Simulation summary

Task: estimate the MACE-MPA-0 (machine-learned potential) result for a (010)-oriented surface of orthorhombic strontium calcium phosphide Sr2CaP4 in Fdd2, #43 (film thickness 4.3 Å).
Answer: surface energy 0.62 J/m2